Computed values

HSE06 hybrid DFT predicts that the (Y_Hf + F_O) complex in m-hafnium oxide (charge +1, spin 1/2, on the O site with 3 Hf at a mean 2.08 Å, about C1 symmetry, nucleus: O with 3 Hf at 2.04 to 2.16 Å, 2.83 Å from the atom with the most spin) (remark: the sign means little, as η is near 1) has a ¹⁷O NQCC of -1.08 MHz and a η_EFG of 0.93.

PBEsol on HSE06 geometries gives Al on Zr's site next to W on Hf's site in HfZrO4 in Pc (polar orthorhombic phase, Hf and Zr in alternate (001) planes, charge -3, spin 1, about C1 symmetry, nucleus: O with 1 Hf at 2.03 Å, 1 Zr at 2.08 Å and 1 W at 2.10 Å, 2.1 Å from the atom with the most spin) (remark: the sign means little, as η is near 1) a ¹⁷O NQCC of -2.41 MHz.

r2SCAN on HSE06 geometries predicts that the Os_Al defect in α-alumina in #167 (charge +3, spin 1, about C1 symmetry, nucleus: O with 1 Os at 1.94 Å and 3 Al at 1.94 to 2.15 Å, 1.94 Å from the atom with the most spin) has a ¹⁷O NQCC of 3.44 MHz and a spin density integrated over the atom's Voronoi cell of 0.071 electrons.

PBEsol on HSE06 geometries predicts that the Y_Ti defect in rutile (titanium dioxide) (charge 0, spin 1/2, about C1 symmetry, nucleus: O with 3 Ti at 1.92 to 2.05 Å, 2.75 Å from the atom with the most spin) (remark: the sign means little, as η is near 1) has a ¹⁷O NQCC of 0.88 MHz.

r2SCAN on HSE06 geometries predicts that Co on Hf's site in HfSiO4 in I41/amd (charge 0, spin 5/2, about Cs symmetry, nucleus: O with 1 Si at 1.63 Å, 1 Co at 1.98 Å and 1 Hf at 2.23 Å, 1.98 Å from the atom with the most spin) (remark: the sign means little, as η is near 1) has a ¹⁷O NQCC of -2.73 MHz.

r2SCAN on HSE06 geometries predicts that Ti on Zr's site next to Y on Zr's site in monoclinic ZrO2 in P21/c (charge 0, spin 1/2, about C1 symmetry, nucleus: O with 1 Ti at 1.86 Å, 1 Zr at 2.14 Å and 1 Y at 2.47 Å, 2.33 Å from the atom with the most spin) (remark: a lower, rearranged state exists) has a ¹⁷O NQCC of -3.27 MHz and a spin density integrated over the atom's Voronoi cell of 0.220 electrons.